Computed values

- Magnéli phase V₈O₁₅, under uniaxial strain of +0.75% in the [010] direction: r²SCAN longest distance from V to its first shell of neighbours 2.147 Å, mean transverse strain -0.164 %
- CaNb₂S₆ (space group C2/m), under uniaxial strain of -1% in the [100] direction: HSE06 lattice constant a 11.80 Å, lattice constant b 4.618 Å, lattice constant c 8.834 Å, density 3.180 g/cm³, mean distance to the nearest neighbour 2.354 Å, shortest distance from Nb to its first shell of neighbours 2.243 Å
- SrFe₂Se₆ (space group P-31m), external pressure of 0.5 GPa: GGA-PBEsol (remark: doubtful: the cell's symmetry or starting geometry may have kept it from a lower structure) density of states within about 0.2 eV of the Fermi level 0.772 states/eV per atom, spin polarisation near the Fermi level 8.46 %, largest spin moment on one atom 0.776 μB
- carbon dioxide (space group Pbcn): RS-DDH calculated smallest direct gap 11.67 eV